Task: estimate the PET-OMAD-S (machine-learned potential) result for Pt4GeSi3 [Pm, No. 6].
Answer: bulk modulus 180 GPa

Q: What does vdW-DF2 give for MoSeTe [R3m, No. 160]?
A: The bulk modulus is 47 GPa.

Task: estimate the MACE-MPA-0 (machine-learned potential) result for HfNbC2 [P4/mmm].
Answer: bulk modulus 301 GPa

Q: What does PBEsol give for Zn2Ge [Fd-3m, No. 227]?
A: The bulk modulus is 81 GPa.

Q: What does PBEsol give for RbCdSb [P4/nmm, No. 129]?
A: The bulk modulus is 23 GPa.

Q: What does rev-vdW-DF2 give for LaIn3 [Pm-3m, No. 221]?
A: The bulk modulus is 52 GPa.

Q: What does PBE give for GaSb [P63mc, No. 186] (fixed InSb cell)?
A: The bulk modulus is 14 GPa.
Measurements on unstrained GaSb (F-43m) find a bulk modulus of 57.92 GPa.

Q: What does PBE give for Ca3PbO [Pm-3m, No. 221] (fixed Ba3PbO cell)?
A: The bulk modulus is 4 GPa.